Computed values

Within PET-MAD-S 1.6 (machine-learned potential), diamond (C) is found to have a bulk modulus B of 413 GPa. Experiment gives C (Fd-3m) a bulk modulus of 442 GPa (cubic, 298 K).
Ti2TaNbN4 (P2/m) (+3.6% shear strain between [001] and [010]) was studied in DFT (PBE), where its D(E) averaged from about 0.2 eV below to about 0.2 eV above EF equals 0.446 states/eV per atom, its E_strained − E_unstrained equals 6.562 meV/atom and its τ equals 5.802 GPa.